MnSi2Bi (C2/m) by r²SCAN+rVV10 => formation energy per atom -0.1 eV atom⁻¹
MnZr3N5 (C2/m) by r²SCAN => formation energy per atom -1.4 eV atom⁻¹
MnF6 (P-1) by r²SCAN+U+rVV10 => net magnetic moment per magnetic atom with unconstrained spin directions 1.00 μB
Ga2TiS5 (P21/m), no spin by r²SCAN+rVV10 => mass density 3.28 g/cc, E_coh 4.31 eV atom⁻¹
Co2Ni (Pnma) by PBEsol => magnetic moment 1.3 Bohr magnetons per atom
TiSe2 (R-3c) by r²SCAN+rVV10 => formation energy per atom -1.3 eV atom⁻¹
Sr9La6Al6Tc4O35 (Immm) by r²SCAN => largest local moment 1.41 μB, magnetisation μ_0M 0.00 T, ferromagnetic stabilization energy relative to the lowest competing magnetic order -366 meV per magnetic atom
NiGa2Sb3 (P4/mmm) by r²SCAN+rVV10 => magnetic moment 0.0 Bohr magnetons per atom